Q: What does r2SCAN+U give for Ba3Nb2VO9 (P-3m1) (at 300 K)?
A: The 50% thermal conductivity accumulation frequency at 100 nm grain size is 99 1/cm and the 90% thermal conductivity accumulation frequency at 100 nm grain size is 321 1/cm.

Q: What does r2SCAN+rVV10 give for hexagonal WMo3Se2S6 (No. 187) (at a temperature of 300 K)?
A: The 50% thermal conductivity accumulation frequency at 100 nm grain size is 113 1/cm and the 90% thermal conductivity accumulation frequency at 100 nm grain size is 169 1/cm.

Q: What does r2SCAN+rVV10 give for monoclinic Ba6Te3Se2S (No. 12) (at a temperature of 600 K)?
A: The 50% thermal conductivity accumulation frequency at 100 nm grain size is 44 1/cm and the 90% thermal conductivity accumulation frequency at 100 nm grain size is 84 1/cm.

Q: What does r2SCAN+U give for triclinic NiGa(BO3)2 (No. 2) (at a temperature of 300 K)?
A: The 50% thermal conductivity accumulation frequency at 100 nm grain size is 137 1/cm and the 90% thermal conductivity accumulation frequency at 100 nm grain size is 316 1/cm.

Q: What does DFT-r2SCAN give for monoclinic lutetium dititanate (Lu2Ti2O7) (No. 12) (at a temperature of 600 K)?
A: The 50% thermal conductivity accumulation frequency at 100 nm grain size is 65 1/cm and the 90% thermal conductivity accumulation frequency at 100 nm grain size is 443 1/cm.

Q: What does DFT-r2SCAN give for Sr3AgSbO6 (R-3c) (at 600 K)?
A: The 50% thermal conductivity accumulation frequency at 100 nm grain size is 74 1/cm and the 90% thermal conductivity accumulation frequency at 100 nm grain size is 292 1/cm.

Task: estimate the r2SCAN+rVV10 result for rhombohedral CsDyS2 (No. 166) (at a temperature of 600 K).
Answer: 50% thermal conductivity accumulation frequency at 100 nm grain size 56 1/cm and 90% thermal conductivity accumulation frequency at 100 nm grain size 115 1/cm

Task: estimate the r2SCAN+rVV10 result for orthorhombic InAlSe3 (No. 36) (at a temperature of 300 K).
Answer: 50% thermal conductivity accumulation frequency at 100 nm grain size 42 1/cm and 90% thermal conductivity accumulation frequency at 100 nm grain size 117 1/cm